{"formula": "LaScGeO5", "sg": "C2/c, no. 15", "case": "S substituting for O (S_O) (site 1 of 3), 5% S", "xc": "hybrid DFT (HSE06)", "lattice constant a [Å]": 6.848, "lattice constant b [Å]": 9.367, "lattice constant c [Å]": 7.674, "mean distance from the doped site to its 3 nearest neighbours [Å]": 2.489, "change in volume per atom [%]": 4.687}
{"formula": "Cu3AsS4", "sg": "P-43m, no. 215", "case": "C substituting for S (C_S), 1 in 16", "xc": "DFT (r2SCAN)", "lattice constant a [Å]": 5.207, "mean distance from the doped site to its 4 nearest neighbours [Å]": 1.913, "change in volume per atom [%]": -2.813}
{"formula": "ZrSn3S8", "sg": "P3m1, no. 156", "xc": "r²SCAN+D3(BJ)", "lattice constant a [Å]": 3.662, "lattice constant c [Å]": 23.79}
{"formula": "Sc6S5", "sg": "C2/m, no. 12", "xc": "DFT (r2SCAN)", "lattice constant a [Å]": 6.310, "lattice constant b [Å]": 10.92, "lattice constant c [Å]": 6.320}
{"formula": "VSe", "sg": "Cmcm, no. 63", "xc": "DFT (r2SCAN)", "lattice constant a [Å]": 3.840, "lattice constant b [Å]": 6.374, "lattice constant c [Å]": 6.031}
{"formula": "LaSb2", "sg": "P4/nmm, no. 129", "xc": "DFT-PBEsol", "lattice constant a [Å]": 4.520, "lattice constant c [Å]": 8.586, "density [g/cm³]": 7.240, "mean distance to the nearest neighbour [Å]": 3.202, "shortest distance between two atoms [Å]": 3.196}
{"formula": "low-temperature orthorhombic La2NiO4", "case": "Ba substituting for La (Ba_La), 25% Ba", "xc": "DFT (r2SCAN)", "lattice constant a [Å]": 5.413, "lattice constant b [Å]": 12.85, "lattice constant c [Å]": 5.488, "mean distance from the doped site to its 9 nearest neighbours [Å]": 2.740, "change in volume per atom [%]": -0.058}
{"formula": "ScInAl2N4", "sg": "Pmm2, no. 25", "case": "Cd substituting for Al (Cd_Al) (site 1 of 2), 1 in 8", "xc": "DFT (r2SCAN)", "lattice constant a [Å]": 3.068, "lattice constant b [Å]": 4.444, "lattice constant c [Å]": 6.156, "mean distance from the doped site to its 6 nearest neighbours [Å]": 2.272, "change in volume per atom [%]": 3.001}
{"formula": "VCo3", "sg": "Pm-3m, no. 221", "case": "Pt substituting for vanadium (Pt_V), 1 in 8", "xc": "DFT (r2SCAN)", "lattice constant a [Å]": 3.490, "mean distance from the doped site to its 12 nearest neighbours [Å]": 2.500, "change in volume per atom [%]": 1.209}
{"formula": "MgLa2GeO6", "sg": "R-3", "case": "Cu substituting for Ge, 1 in 4", "xc": "DFT (r2SCAN)", "lattice constant a [Å]": 5.527, "lattice constant c [Å]": 13.31, "mean distance from the doped site to its 6 nearest neighbours [Å]": 1.921, "change in volume per atom [%]": 0.012}
{"formula": "Mg2TiIr5B2", "sg": "P4/mbm, no. 127", "case": "C substituting for B (C_B), 1 in 8", "xc": "DFT (r2SCAN)", "lattice constant a [Å]": 9.467, "lattice constant c [Å]": 2.938, "mean distance from the doped site to its 6 nearest neighbours [Å]": 2.155, "change in volume per atom [%]": -0.123}
{"formula": "Ta2W3S8Se2", "sg": "P1", "case": "V substituting for Ta (site 2 of 2), 1 in 4", "xc": "r²SCAN+D3(BJ)", "lattice constant a [Å]": 3.242, "lattice constant b [Å]": 6.478, "lattice constant c [Å]": 14.15, "mean distance from the doped site to its 6 nearest neighbours [Å]": 2.377, "change in volume per atom [%]": -1.178}
{"formula": "HfNb4N5", "sg": "I4/m, no. 87", "case": "C substituting for N (C_N) (next to 2 Hf and 4 Nb), 1 in 20", "xc": "DFT (r2SCAN)", "lattice constant a [Å]": 7.091, "lattice constant c [Å]": 4.381, "mean distance from the doped site to its 6 nearest neighbours [Å]": 2.253, "change in volume per atom [%]": 0.177}
{"formula": "Ta3GaC", "sg": "Cmcm", "case": "Hf substituting for Ta (15-fold site), 1 in 18", "xc": "DFT (r2SCAN)", "lattice constant a [Å]": 3.246, "lattice constant b [Å]": 10.82, "lattice constant c [Å]": 8.368, "mean distance from the doped site to its 2 nearest neighbours [Å]": 2.252, "change in volume per atom [%]": 0.749}
{"formula": "CoPt4Ni3Si4", "sg": "Pm, no. 6", "xc": "DFT (r2SCAN)", "lattice constant a [Å]": 5.869, "lattice constant b [Å]": 3.682, "lattice constant c [Å]": 7.022}
{"formula": "SrZrP2O8", "sg": "P-1, no. 2", "case": "H substituting for O (H_O) (site 7 of 8), 1 in 32", "xc": "hybrid DFT (HSE06)", "lattice constant a [Å]": 5.163, "lattice constant b [Å]": 7.908, "lattice constant c [Å]": 8.060, "mean distance from the doped site to its nearest neighbour [Å]": 1.409, "change in volume per atom [%]": 3.024}